Q: What does r2SCAN give for Ag1 Os4 Zr5 (P4/mmm)?
A: The minimum Zr–Os interatomic distance is 2.82 angstrom and the minimum Zr–Ag interatomic distance is 3.00 angstrom.

Q: What does r2SCAN give for Ca3CoIrO6 (R-3c)?
A: The minimum Ir–O interatomic distance is 2.01 angstrom, the minimum Co–O interatomic distance is 2.13 angstrom and the minimum Ca–O interatomic distance is 2.31 angstrom.

Task: estimate the r2SCAN result for niobium phosphide (P-6m2).
Answer: minimum Nb–P interatomic distance 2.54 angstrom

Q: What does r2SCAN+rVV10 give for SnSeS (Pmn21)?
A: The minimum Sn–S interatomic distance is 2.57 angstrom and the minimum Sn–Se interatomic distance is 2.70 angstrom.

Q: What does r2SCAN give for Ag1 Ni1 O8 S2 (P-1)?
A: The minimum S–O interatomic distance is 1.45 angstrom, the minimum Ni–O interatomic distance is 1.99 angstrom and the minimum Ag–O interatomic distance is 2.17 angstrom.

Q: What does r2SCAN give for hexagonal titanium diboride?
A: The d_NN(B–B) is 1.75 angstrom and the minimum Ti–B interatomic distance is 2.38 angstrom.

Q: What does r2SCAN+rVV10 give for InIBr4 (C2/c)?
A: The minimum In–Br interatomic distance is 2.68 angstrom and the minimum I–Br interatomic distance is 2.71 angstrom.

Task: estimate the r2SCAN result for α-Zn2V2O7 (C2/c).
Answer: minimum V–O interatomic distance 1.66 angstrom and minimum Zn–O interatomic distance 1.94 angstrom

Task: estimate the r2SCAN result for As3 Mg2 P1 Si2 (C2).
Answer: minimum Si–P interatomic distance 2.26 angstrom, minimum Si–As interatomic distance 2.35 angstrom and minimum Mg–P interatomic distance 2.55 angstrom

Q: What does r2SCAN give for Ca6 O8 Sn1 (Fm-3m)?
A: The minimum Sn–O interatomic distance is 2.10 angstrom and the minimum Ca–O interatomic distance is 2.38 angstrom.

Task: estimate the r2SCAN result for N2 Si1 Ti3 (P63/mmc).
Answer: minimum Ti–N interatomic distance 2.09 angstrom and minimum Ti–Si interatomic distance 2.64 angstrom

Task: estimate the r2SCAN+rVV10 result for Y(SH)2Cl (P21/m).
Answer: minimum H–S interatomic distance 1.35 angstrom, minimum H–Cl interatomic distance 2.69 angstrom and minimum Y–Cl interatomic distance 2.77 angstrom

Task: estimate the r2SCAN result for Y3Ir2 (I4/mcm).
Answer: minimum Y–Ir interatomic distance 2.71 angstrom

Q: What does r2SCAN+U give for Mn4 O9 Ta2 (P-3c1)?
A: The minimum Ta–O interatomic distance is 1.90 angstrom and the minimum Mn–O interatomic distance is 2.09 angstrom.

Task: estimate the r2SCAN result for rock salt yttrium arsenide.
Answer: minimum Y–As interatomic distance 2.91 angstrom

Task: estimate the r2SCAN+rVV10 result for SrEuI2F2 (P4mm).
Answer: minimum Sr–F interatomic distance 2.49 angstrom, minimum Eu–F interatomic distance 2.51 angstrom, minimum Eu–I interatomic distance 3.36 angstrom and minimum Sr–I interatomic distance 3.39 angstrom

Task: estimate the r2SCAN+rVV10 result for HgCd7Te8 (F-43m).
Answer: minimum Cd–Te interatomic distance 2.82 angstrom and minimum Hg–Te interatomic distance 2.83 angstrom

Q: What does r2SCAN+rVV10 give for antimony phosphate (P21/m)?
A: The minimum P–O interatomic distance is 1.52 angstrom and the minimum Sb–O interatomic distance is 2.00 angstrom.

Task: estimate the r2SCAN+rVV10 result for TlScP2S7 (C2).
Answer: minimum P–S interatomic distance 2.01 angstrom, minimum Sc–S interatomic distance 2.55 angstrom and minimum Tl–S interatomic distance 3.38 angstrom

Q: What does r2SCAN give for CrB4 (Pnnm)?
A: The d_NN(B–B) is 1.72 angstrom and the minimum Cr–B interatomic distance is 2.04 angstrom.

Task: estimate the r2SCAN+rVV10 result for chalcopyrite CdSnAs2 (I-42d).
Answer: minimum Sn–As interatomic distance 2.61 angstrom and minimum Cd–As interatomic distance 2.64 angstrom

Q: What does r2SCAN give for Mn2 P12 Ti1 (C2/c)?
A: The minimum Mn–P interatomic distance is 2.19 angstrom, the d_NN(P–P) is 2.19 angstrom and the minimum Ti–P interatomic distance is 2.56 angstrom.

Q: What does r2SCAN+rVV10 give for Hf2 Nb1 Te2 (I4/mmm)?
A: The minimum Hf–Te interatomic distance is 2.93 angstrom and the minimum Nb–Te interatomic distance is 2.98 angstrom.

Task: estimate the r2SCAN result for Li15 Nb16 O48 (R3).
Answer: minimum Nb–O interatomic distance 1.86 angstrom and minimum Li–O interatomic distance 2.02 angstrom